First-principles data

Task: estimate the r2SCAN+rVV10 result for isolated Au atom on a suspended pristine GaS monolayer (remark: not checked against measurements; a trap on the path costs more to leave).
Answer: permeation barrier across the sheet, referenced to the landing site 1.01 eV

Task: estimate the HSE06+rVV10 on r2SCAN+rVV10 geometries result for single Sc atom on freestanding pristine hexagonal bilayer SiO$_2$ (remark: not checked against measurements; assumes that the spin changes freely).
Answer: permeation barrier across the sheet, referenced to the landing site 1.19 eV

Task: estimate the rev-vdW-DF2 on r2SCAN+rVV10 geometries result for one Br atom on ML h-BN (freestanding, no defects) (remark: r2SCAN+rVV10 missed the one such barrier measured; bonds of the sheet break open; the atom probably desorbs more easily than it passes; partly strain, at r2SCAN+rVV10's lattice constant).
Answer: activation energy for crossing the sheet from the site where it lands 10.02 eV

Task: estimate the RPBE on r2SCAN+rVV10 geometries result for one Re adatom on free-standing monolayer h-BN with a four-atom hole (one N and its three neighbours) whose 6 rim atoms are replaced by O (remark: not checked against measurements).
Answer: permeation barrier across the sheet, referenced to the landing site 2.01 eV

Q: What does r2SCAN+rVV10 give for single Ag atom on suspended single-layer 1H-WS$_2$ with one V_S in the top face (remark: not checked against measurements)?
A: The energy barrier for penetration through the sheet from above, measured from the landing site is 6.98 eV and the through-sheet diffusion barrier from below, starting at the landing site is 5.47 eV.

Q: What does rev-vdW-DF2 on r2SCAN+rVV10 geometries give for individual Cs atom on a free-standing 1H-MoS$_2$ membrane with a hole of one Mo atom and the six S atoms bonded to it (remark: not checked against measurements; the empty opening is metastable; assumes that the spin changes freely)?
A: The permeation barrier across the sheet, referenced to the landing site is 1.41 eV.

Task: estimate the r2SCAN+rVV10 on rev-vdW-DF2 geometries result for single Zr atom on freestanding 1H-TaS$_2$ monolayer with an S divacancy formed by removing the top and bottom S atoms of one column (remark: not checked against measurements; noisy, as this method makes the sheet falsely magnetic).
Answer: permeation barrier across the sheet, referenced to the landing site 2.67 eV

Q: What does RPBE on r2SCAN+rVV10 geometries give for single Sn adatom on a free-standing h-BN monolayer containing a divacancy (remark: not checked against measurements; leaving the opening costs more)?
A: The permeation barrier across the sheet, referenced to the landing site is 1.60 eV.

Task: estimate the RPBE on r2SCAN+rVV10 geometries result for In adatom on a free-standing 1T-PtSe$_2$ monolayer containing a single top-layer Se vacancy (remark: not checked against measurements; may not be converged; the highest hop lies on one face, not in the crossing).
Answer: energy barrier for penetration through the sheet from above, measured from the landing site 1.41 eV, through-sheet diffusion barrier from below, starting at the landing site 0.96 eV and out-of-plane migration barrier through the layer, starting at the deepest site 1.17 eV

Q: What does r2SCAN+rVV10 give for Nb adatom on free-standing graphene with a hexavacancy (one six-membered ring missing) whose 6 rim atoms are replaced by O (remark: not checked against measurements; the atom falls into the opening, which then holds it; a hop in from further out wasn't calculated; leaving the opening costs more)?
A: The permeation barrier across the sheet, referenced to the landing site is 0.00 eV.

Task: estimate the r2SCAN+rVV10 on rev-vdW-DF2 geometries result for one Mg atom on free-standing monolayer 1H-TaS2 with one S vacancy in the upper face (remark: not checked against measurements; noisy, as this method makes the sheet falsely magnetic).
Answer: energy barrier for penetration through the sheet from above, measured from the landing site 2.63 eV and through-sheet diffusion barrier from below, starting at the landing site 2.42 eV

Q: What does rev-vdW-DF2 on r2SCAN+rVV10 geometries give for an Au atom adsorbed on free-standing graphene containing a divacancy with 4 O-for-C substitutions around its edge (remark: not checked against measurements)?
A: The permeation barrier across the sheet, referenced to the landing site is 2.38 eV.

Q: What does rev-vdW-DF2 on r2SCAN+rVV10 geometries give for single Ti atom on suspended graphene with a hexavacancy (one C6 ring missing) whose 6 rim atoms are each saturated with one H (remark: not checked against measurements)?
A: The permeation barrier across the sheet, referenced to the landing site is 1.02 eV.

Task: estimate the RPBE on r2SCAN+rVV10 geometries result for one Mg atom on free-standing pristine monolayer GaSe (remark: not checked against measurements; a trap on the path costs more to leave).
Answer: permeation barrier across the sheet, referenced to the landing site 1.77 eV

Task: estimate the rev-vdW-DF2 on r2SCAN+rVV10 geometries result for one Li atom on free-standing monolayer 1H-WSe2 with two neighbouring Se vacancies in the upper face (remark: not checked against measurements).
Answer: energy barrier for penetration through the sheet from above, measured from the landing site 3.80 eV and through-sheet diffusion barrier from below, starting at the landing site 3.40 eV

Q: What does r2SCAN+rVV10 give for a lone O atom on a substrate-free monolayer of hexagonal BN with one vacant N site (the relaxed defect's two sides differ, and one is called the upper) (remark: r2SCAN+rVV10 missed the one such barrier measured; only between two bound sites, not for getting free; leaving the opening costs more)?
A: The barrier to pass through the sheet from where it lands (from above) is 0.30 eV and the barrier to pass through the sheet from where it lands (from below) is 0.30 eV.

Q: What does HSE06+rVV10 on r2SCAN+rVV10 geometries give for one antimony atom on an unsupported 1H-MoSe$_2$ monolayer with two neighbouring columns of selenium removed (remark: not checked against measurements; leaving the opening costs more)?
A: The permeation barrier across the sheet, referenced to the landing site is 0.89 eV.

Task: estimate the HSE06+rVV10 on r2SCAN+rVV10 geometries result for one Mn atom on free-standing pristine monolayer GaSe (remark: not checked against measurements; a trap on the path costs more to leave).
Answer: permeation barrier across the sheet, referenced to the landing site 0.87 eV

Q: What does HSE06-D3(BJ) on r2SCAN+rVV10 geometries give for one B atom on free-standing pristine monolayer h-BN (remark: r2SCAN+rVV10 missed the one such barrier measured; bonds of the sheet break open; the atom probably desorbs more easily than it passes; changing places with one of the sheet's atoms may be far easier; partly strain, at r2SCAN+rVV10's lattice constant)?
A: The activation energy for crossing the sheet from the site where it lands is 2.05 eV.

Q: What does r2SCAN+rVV10 give for one Ca atom on free-standing pristine monolayer h-BN (remark: not checked against measurements)?
A: The permeation barrier across the sheet, referenced to the landing site is 7.73 eV.

Q: What does HSE06+rVV10 on r2SCAN+rVV10 geometries give for an Y atom adsorbed on free-standing defective graphene with a tetravacancy, one C and its first-neighbour shell being absent (remark: not checked against measurements; a trap on the path costs more to leave; leaving the opening costs more)?
A: The permeation barrier across the sheet, referenced to the landing site is 0.20 eV.

Task: estimate the r2SCAN+rVV10 result for one niobium atom on an unsupported 1H-WS$_2$ monolayer with two neighbouring columns of sulfur removed (remark: not checked against measurements; leaving the opening costs more).
Answer: permeation barrier across the sheet, referenced to the landing site 2.69 eV

Q: What does rev-vdW-DF2 on r2SCAN+rVV10 geometries give for single Ru atom on Se-deficient freestanding monolayer InSe, one Se atom removed from the top surface (remark: not checked against measurements; a trap on the path costs more to leave; from below, a trap on the path costs more to leave; assumes that the spin changes freely; leaving the opening costs more)?
A: The energy barrier for penetration through the sheet from above, measured from the landing site is 1.85 eV and the through-sheet diffusion barrier from below, starting at the landing site is 0.04 eV.

Q: What does RPBE on r2SCAN+rVV10 geometries give for one Fe atom on a suspended graphene membrane with two adjacent carbon atoms missing (remark: not checked against measurements; may not be converged; leaving the opening costs more)?
A: The permeation barrier across the sheet, referenced to the landing site is 0.24 eV.